Calculations on randomly distributed substitutional Mg on Si sites in NiSi (nickel monosilicide) (Pnma) (6.2 per 100 lattice sites, or 12% of the Si sites) with PBEsol (remark: a cell changed shape, which a film might not allow) yield a density of states at the Fermi level of 0.24 states/(eV atom).

With PBEsol, we obtain for amorphous Ti48Al12N40 (a-Ti48Al12N40) (melt-quenched) (remark: a learned potential made the glass) a density of states at the Fermi level of 0.52 states/(eV atom).

Calculations on a suspended 0.58 nm diameter [2-1-10]-oriented nanowire of Al3 Pd2 (P-3m1) (7 atoms per repeat, as Al4Pd3) with PBEsol + non-self-consistent spin-orbit coupling on rescaled r2SCAN geometries yield a density of states at the Fermi level of 0.632 states/(eV atom).

With r²SCAN, we obtain for a free-standing 0.23 nm thick (100) film of HfN (Fm-3m) (1 atomic layer) (remark: magnetic here, unlike the bulk, perhaps spuriously; functionals differ widely on its moments; another spin state competes) a density of states at the Fermi level of 0.287 states/(eV atom).

With PBEsol, we obtain for amorphous Co35W65 (a-Co35W65) (melt-quenched, begun with parallel moments) (remark: not fully relaxed; a learned potential made the glass) a density of states at the Fermi level of 0.98 states/(eV atom).

Calculations on a freestanding 0.66-nm-thick (101)-oriented thin film of Pt2Si (diplatinum silicide) (I4/mmm) (6 atomic layers, both faces Pt-terminated and cut 0.82 Å above the next Si layer) with PBEsol + non-self-consistent spin-orbit coupling on rescaled r2SCAN geometries yield a density of states at the Fermi level of 0.255 states/(eV atom).

Calculations on a freestanding 3.02-nm-thick (0001)-oriented thin film of MoP (molybdenum phosphide) (P-6m2) (19 atomic layers, both faces Mo-terminated, with 5.5 F atoms/nm² adsorbed in an ordered layer on the top face) with r²SCAN yield a density of states at the Fermi level (per atom of the conductor) of 0.533 states/(eV atom).

With PBEsol + non-self-consistent spin-orbit coupling on rescaled r2SCAN geometries, we obtain for a freestanding 0.66-nm-thick (112)-oriented thin film of NbP (niobium phosphide) (I4_1md) (6 atomic layers, unlike faces with the top one Nb-terminated, with 3.4 F atoms/nm² adsorbed in an ordered layer on the top face) (remark: functionals differ widely on its moments) a density of states at the Fermi level (per atom of the conductor) of 0.750 states/(eV atom).

With PBEsol + non-self-consistent spin-orbit coupling on rescaled r2SCAN geometries, we obtain for a free-standing 0.48 nm diameter [110] nanowire of W2N (I41/amd) (9 atoms per repeat, as W6N3) (remark: partly reconstructed from the ideal cut; functionals differ widely on its moments) a density of states at the Fermi level of 0.476 states/(eV atom).

Calculations on amorphous Ru72Ta18N10 (a-Ru72Ta18N10) (melt-quenched) with PBEsol (remark: a learned potential made the glass) yield a density of states at the Fermi level of 0.84 states/(eV atom).

Calculations on amorphous Ta45N30O25 (a-Ta45N30O25) (melt-quenched) with PBEsol (remark: a learned potential made the glass) yield a density of states at the Fermi level of 0.27 states/(eV atom).

Calculations on a free-standing 1.11 nm thick (10-11) film of Ti (P63/mmc) (10 atomic layers, both faces Ti-terminated and cut 0.37 Å above the next layer) with RPBE on rescaled r2SCAN geometries (remark: functionals differ widely on its moments) yield a density of states at the Fermi level of 1.17 states/(eV atom).